Within PBE+D3(BJ), a neutral Sn-on-Si antisite in SnSiO4 [P-421m] (24-atom cell, from the pure elements) (remark: doubtful: it includes the strain energy of another functional's geometry) is found to have a formation energy of 3.83 eV.
Within DFT (PBEsol), K3AuSi3Ge [Pmn21] is found to have a directionally averaged hole effective mass (harmonic mean) of 0.474 m_0 and an excess enthalpy over a mechanical mixture of Pmmn K3AuGe4 and Pmmn K3AuSi4 of 3.052 meV per atom.
rhombohedral Sb2Te3 (at a (0001) biaxial strain of +3%) was studied in PBE0@PBE, where its calculated largest gap near E_F equals 0.626 eV. Measurements on unstrained Sb2Te3 (tetradymite, R-3m) find a band gap of 0.3 eV (298 K).
A (110)-oriented surface of intermetallic ScHfCu2 [P4/mmm] (thickness t = 11.3 Å) was studied in DFT (PBEsol), where its work function equals 3.78 eV.
RbKBi4 [I-4m2] was studied in DFT (PBEsol), where its calculated E_gap equals 0.00 eV.
Within PBE+D3(BJ), As at the S position (6-fold site) in Sb2S3 [R-3m] (doped at 1 in 21, biaxially strained by -0.5% in the (0001) plane) is found to have an a-axis length of 3.859 Å, a cell length c of 27.20 Å, a mean dopant–neighbour distance over the 6 closest atoms of 2.842 Å and a relative change in volume per atom of -0.500 %.
Within PBE+D3(BJ), a 2D slab of ordered Sn0.5Ge0.5S2 [P2/m] (1L nanosheet) is found to have a valence band maximum below the vacuum level of 6.50 eV.
A (010)-oriented surface of ordered Al0.25Ga0.75As [Cm] (thickness t = 9.9 Å) was studied in DFT-LDA, where its γ_surf equals 0.74 J/m².
Within rev-vdW-DF2, a neutral W-on-Nb antisite in Nb2W3 [I4/mmm] (25-atom cell, W-rich) (remark: doubtful: it includes the strain energy of another functional's geometry) is found to have a formation energy of -0.15 eV.
Al at the Ti position (site 2 of 2) in TiSiO4 [P2] (site fraction 1/6) was studied in DFT (PBE), where its calculated largest gap near E_F equals 3.691 eV and its calculated energy separation between the highest filled and lowest empty states equals 0.000 eV.
Within PET-OMat-S (machine-learned potential), L12 Pd3Pt [Pm-3m] is found to have a mixing enthalpy (reference states: Pt and Pd, both in space group Fm-3m) of -35.18 meV per atom.
Hf at the Y position in yttrium scandium indium nitride (YScInN3) [P3m1] (site fraction 1/4) was studied in DFT (PBE), where its a-axis length equals 3.328 Å, its cell length c equals 8.027 Å, its mean dopant–neighbour distance over the 6 closest atoms equals 2.276 Å and its relative change in volume per atom equals -1.826 %.